DFT results

[r2SCAN+rVV10] Bi3OTe3 [P63/m]: electronic DOS at the Fermi energy = 0.17 per eV per atom